DFT results

FeCu<sub>2</sub>I<sub>4</sub> (I-42m) by MACE-MPA-0 (machine-learned potential) → shear modulus (VRH average) 9.37 GPa, VRH-averaged elastic modulus E 23.77 GPa, highest Γ-point phonon frequency of the simulation cell 187.1 cm^-1, Poisson's ratio (Voigt–Reuss–Hill average) 0.268, longitudinal sound velocity v<sub>l</sub> (polycrystalline) 2.433 km/s, polycrystalline transverse sound velocity 1.370 km/s
AuBa (R-3m) by DFT-PBEsol → shear modulus (VRH average) 7.51 GPa, VRH-averaged elastic modulus E 20.04 GPa, elastic tensor component C<sub>11</sub> 54.71 GPa, elastic tensor component C<sub>12</sub> 34.45 GPa, elastic tensor component C<sub>13</sub> 7.58 GPa, elastic tensor component C<sub>33</sub> 17.15 GPa